Simulation summary

Task: estimate the the try's gap plus its shift to 300 K, by r²SCAN's harmonic phonons, and in part a learned potential's expansion of a structure that it relaxed and DFT didn't result for zinc blende BeS.
Answer: band gap at room temperature using r2SCAN phonons 3.36 eV